Simulation summary

the HF-containing peracetic acid (aq) oxidation of the Ge-Si bond of GeH(SiH<sub>3</sub>)<sub>2</sub>-SiH<sub>3</sub> (SiGe cluster model) (3 extra waters included explicitly, relative to the preassociated etchant at 1 M, single-step oxidation path) was studied in B3LYP-D4/C-PCM (remark: this method missed its lab check; ωB97M-V's barriers for Ge and SiGe are far above those from measured etch rates), where its Gibbs energy rise at 25 °C (between the two points that set ωB97M-V's barrier) equals 106.9 kJ/mol.